monoclinic Ni3Pa(BO3)4 (C2); hybrid DFT (HSE06); max abs(m) in Ni atomic spheres 1.67 μ_B; max abs(m) in O atomic spheres 0.14 μ_B
monoclinic Tl2Cu2PaS4 (C2/m); hybrid DFT (HSE06); max abs(m) in Pa atomic spheres 0.89 μ_B
rhombohedral Cs3K3MnCl8 (R-3m); hybrid DFT (HSE06); max abs(m) in Mn atomic spheres 4.55 μ_B
rhombohedral NiCo2AsO6 (R3); hybrid DFT (HSE06); max abs(m) in Co atomic spheres 2.58 μ_B; max abs(m) in Ni atomic spheres 1.70 μ_B
tetragonal Sr3FeMoO7 (I4mm); hybrid DFT (HSE06); max abs(m) in Fe atomic spheres 3.91 μ_B; max abs(m) in Mo atomic spheres 0.41 μ_B; max abs(m) in O atomic spheres 0.16 μ_B
AgP3O9 (C2221); hybrid DFT (HSE06); max abs(m) in Ag atomic spheres 0.86 μ_B; max abs(m) in O atomic spheres 0.14 μ_B
orthorhombic Bi2CoSbO8 (Cmmm); hybrid DFT (HSE06); max abs(m) in Co atomic spheres 2.60 μ_B
orthorhombic LiLa4CoO8 (Cmmm); hybrid DFT (HSE06); max abs(m) in Co atomic spheres 1.70 μ_B
monoclinic Na2AgF4 (P21/c); hybrid DFT (HSE06); max abs(m) in Ag atomic spheres 0.60 μ_B
K3MgNp2O9 (P-3m1); hybrid DFT (HSE06); max abs(m) in Np atomic spheres 0.98 μ_B
monoclinic Ba6AgTe2I3 (C2/m); hybrid DFT (HSE06); max abs(m) in Ag atomic spheres 0.21 μ_B; max abs(m) in Ba atomic spheres 0.10 μ_B
WO(AsO4) (C2/c); hybrid DFT (HSE06); max abs(m) in W atomic spheres 0.41 μ_B